Computed values

[DFT (PBEsol)] hexagonal BaBr2 (space group P-62m), +3% uniaxial strain along [1-100], other dimensions held: ε(0) = 13.9
[DFT (PBEsol)] BGaP2 (space group P3m1, #156) (remark: doubtful): ε(0) = 11.2
[r²SCAN+D3(BJ)] pyrochlore Y2Hf2O7 (space group Fd-3m): ε(0) = 33.1
[r2SCAN meta-GGA] CsK3H4 (space group I4/mmm): ε(0) = 10.9